DFT results

| crystal | symmetry | system | theory | remark | result |
|---|---|---|---|---|---|
| wurtzite GaN | P63mc | Li on Ga's site next to Zn on Ga's site, net spin 2 μB at charge -1 and 1 μB at charge -2 | r2SCAN | the pair isn't bound at some charges; such values missed their lab check | emission width at 0 K (electron capture at charge -1) 0.31 eV; emission width at 0 K (hole capture at charge -2) 0.28 eV |
| unsupported (100) nanosheet comprising 6 cationic layers of antipolar Pbca-ZrO₂ | - | indexed on a 10.1 × 5.3 × 5.1 Å cell, with 2 H2O taken up on each face per 27 Å² cell | r2SCAN+rVV10 | this method missed its lab check; the bare film is only metastable | energy change from the bare film (per H2O taken up, negative if favorable) -1.844 eV |
| hydroxylated α-Al₂O₃(11̄02) with 4.1 μ1-OH and 4.1 μ-OH per nm² | - | etch step *Al + *OH + HI(g) → *Al-I + H2O(g) (HI turning OH into H2O), 1.22 nm² cell | rev-vdW-DF2//r2SCAN+rVV10 | not checked against measurements | reaction energy (from the separated reactants to the separated products) 0.04 eV; reaction energy (from the separated reactants to the separated products, at the best site found) -0.23 eV; reaction energy (from the separated reactants to the adsorbed products, before desorption) -1.29 eV |
| amorphous In-Ga-Zn oxide (In:Ga:Zn = 3:1:1) | - | In atom (bonded to 6 O at 2.12 to 2.25 Å) (the lower in coupling of 2 such), defect-free, quenched sample 7 | LAK on r2SCAN geometries | such values missed their lab check, which had only other elements; a learned potential made the glass | quadrupole coupling C_Q of ¹¹⁵In -157 MHz |
| ordered Hf₀.₅Zr₀.₅O₂ | P1̄ | Ba-for-Zr substitution (Ba_Zr), an ordered alloy | r2SCAN with HSE06 band edges + a polaron self-interaction correction | a charge may not be stable; the host's gap may be too narrow; the carriers probably lie mostly on the host's atoms | transition level above valence band (-1/-2) 1.74 eV; transition level below conduction band (-1/-2) 3.64 eV |
| β-Si3N4 | P63/m | P on Si's site next to Ti on Si's site, charge -2, C1 symmetry, local vibrational mode: the only one found about its light atoms, mostly of atoms other than the defect's P, in a phonon gap | r2SCAN | - | share of the mode's kinetic energy (on an N 1.74 Å from the defect's P) 0.49; share of the mode's kinetic energy (on a nearby Si) 0.09; share of the mode's kinetic energy (on an N 1.66 Å from the defect's P) 0.06; share of the mode's kinetic energy (on the defect's P) 0.05 |
| (101) surface of α-cristobalite SiO₂ bearing 2.4 trimethylsiloxy and 2.4 OH groups per nm² | - | etch step (*O)Si(CH3)3 + HF(g) + NH3(g) → *OH + NH3(g) + SiF(CH3)3(g) (HF breaking the last Si-O back bond, with NH3 as the proton's relay), 1.63 nm² cell | ωB97M-V//r2SCAN+rVV10 | not checked against measurements | reaction energy (from the separated reactants to the separated products) -0.29 eV; reaction energy (from the separated reactants to the adsorbed products, before desorption) -1.32 eV; desorption energy of both gaseous products 1.03 eV |
| bixbyite scandium sesquioxide | - | Ar in an interstitial position (Arᵢ) | DD-RSH-CAM | the guest may have taken a host atom's site | distance from the Ar atom to its nearest neighbour, Sc (charge +2) 2.44 Å |